Simulation summary

orthorhombic Ca3RhC4 in Immm; r²SCAN; least plasma energy over polarisations: 1.42 eV; ratio of the second-greatest to the greatest of the three principal plasma energies: 0.68; share of sunlight that a flat surface absorbs: 58 %; transmittance of daylight through a film 10 nm thick: 41 %; plasmonic quality −ε1/ε2 at 633 nm: 0.00; reflectance at 633 nm: 32 %
monoclinic Nd2RhAg in P21/m, wavelength: 300, thickness: 10; r²SCAN; least plasma energy over polarisations: 3.40 eV; ratio of the second-greatest to the greatest of the three principal plasma energies: 0.91; reflectance at 300 nm: 50 %; plasmonic quality −ε1/ε2 at 300 nm: 0.462; lightness L*: 78; redness a*: -1
kotulskite (PdTe) in P63/mmc, wavelength: 633, thickness: 10; PBEsol; least plasma energy over polarisations: 5.40 eV; ratio of the second-greatest to the greatest of the three principal plasma energies: 0.78; reflectance at 633 nm: 74 %; plasmonic quality −ε1/ε2 at 633 nm: 1.04; lightness L*: 90; redness a*: -7
trigonal W2C in P-31m, wavelength: 633, thickness: 10; PBEsol; least plasma energy over polarisations: 4.98 eV; ratio of the second-greatest to the greatest of the three principal plasma energies: 0.98; reflectance at 633 nm: 52 %; plasmonic quality −ε1/ε2 at 633 nm: 0.00; lightness L*: 77; redness a*: 0.00